{"formula": "C dangling bond (backed by three C, a C on a Si site of the top layer) with added Br near the interface of SiO2 on the polar faces of 4H-SiC (model 4)", "case": "1.1 Å into the 4H-SiC from interface 1, the Si face, (0001), of 4H-SiC against SiO2", "xc": "hybrid DFT (HSE06)", "remark": "one site in one model; the site was built around H, so may be tight; a lower structure may be missing; its depth differs with its charge; not checked against measurements", "passivation energy E_pass vs. Br2 molecules at E_F = E_v + E_g/2 of 4H-SiC (exothermic if negative) [eV]": -0.29, "HBr-based passivation reaction energy with 1/2 H2 by-product (negative if exothermic), Fermi energy at mid-gap of 4H-SiC [eV]": 0.26}
{"formula": "As dangling bond backed by one each of Al, Ga and In, with an Br atom added, near the interface of Al2O3 on As-terminated In0.5Ga0.5As(001)", "case": "0.8 Å into the In0.5Ga0.5As from interface 2, the lower As-terminated (001) face of In0.5Ga0.5As against Al2O3", "xc": "DFT (r2SCAN)", "remark": "one site in one model; the defect moves or rebonds away from this site; the site was built around H, so may be tight; a lower structure may be missing; the passivant doesn't stay bonded at the defect; includes a wider rearrangement of the stack; not checked against measurements", "ΔE_rxn for passivation at E_F = (E_C + E_V)/2 of In0.5Ga0.5As (molecular Br2 reservoir, negative = exothermic) [eV]": -1.03, "passivation reaction energy (negative if exothermic) from HBr, releasing 1/2 H2, Fermi level at mid-gap of In0.5Ga0.5As [eV]": -0.49}
{"formula": "near-interface Ge2O≡Ge• center with added Br in GeO2/Ge(001)", "case": "0.8 Å into the Ge from interface 1", "xc": "hybrid DFT (HSE06)", "remark": "one site in one model; the site was built around H, so may be tight; a lower structure may be missing; not checked against measurements", "passivation reaction energy referenced to molecular Br2 (E_F at Ge mid-gap, negative = exothermic) [eV]": -0.62, "energy change on passivation by HBr, giving off 1/2 H2, with the Fermi level at the centre of the germanium band gap (negative if energy is released) [eV]": -0.08}